Simulation summary

Within DFT (r2SCAN), Sn_i in amorphous Ta$_2$O$_5$ (charge +4, mean over cells' lowest sites) (remark: this method missed its lab check; a learned potential made the glass) is found to have a distance from Sn to its nearest atom of 2.00 Å. Tin on the gallium sublattice at the Ga-core 30° Shockley partial dislocation in GaAs in F-43m (Burgers vector 1/6⟨112⟩, line along ⟨110⟩, glide plane (111), core structure: glide set, with its core atoms paired along the line, one defect per 16.0 Å of line) was studied in DFT (r2SCAN), where its distance from Sn to its nearest atom (at the core, charge +1) equals 2.57 Å, its Löwdin charge of Sn (at the core, charge +1) equals 0.40 e, its distance of its best site from the core's centre (charge +1) equals 0.7 Å and its excess Voronoi volume of its best site in the clean core (charge +1) equals -1.0 %.